Within G0W0@r2SCAN, YTa<sub>3</sub>O<sub>6</sub> in P-62m, no. 189 (start: r²SCAN, carriers: both) is found to have a G0W0 hole effective mass along the heaviest direction of 1.04 mₑ, an assured hole density-of-states effective mass (G0W0) of 0.75 mₑ, a hole Fermi-surface complexity factor from one-shot GW of 1.0 and an assured p-type complexity factor calculated with G0W0 of 1.0.

Within G0W0@r2SCAN, Cs<sub>2</sub>PbCdBr<sub>3</sub>Cl<sub>3</sub> in R3, no. 146 (start: r²SCAN, carriers: both) is found to have a G0W0 hole effective mass along the heaviest direction of 0.62 mₑ, an assured hole density-of-states effective mass (G0W0) of 1.63 mₑ, a hole Fermi-surface complexity factor from one-shot GW of 4.4 and an assured p-type complexity factor calculated with G0W0 of 4.4.

Ge<sub>3</sub>W<sub>4</sub>S<sub>11</sub> in P-3, no. 147 (start: r²SCAN, carriers: holes) was studied in G0W0@r2SCAN (remark: or more), where its G0W0 hole effective mass along the heaviest direction equals 50 mₑ.